With HSE06-D3(BJ)//r2SCAN+rVV10, we obtain for bis(ethylcyclopentadienyl)ruthenium adsorbed on a full inhibitor layer of acetic acid (bound by AcOH + OH* → C2H3O2* + H2O; 5.4 per nm²), less one molecule per cell, on a-Al2O3 (7.2 OH/nm²) (in-plane cell area 1.11 nm²) (remark: not checked against measurements; includes a rearrangement of the surface; one patch of a glass that a learned potential made; the reference layer relaxed to a lower form; the slab has a lower form) a molecular adsorption energy, E(surface + molecule) − E(surface) − E(molecule) of -0.95 eV.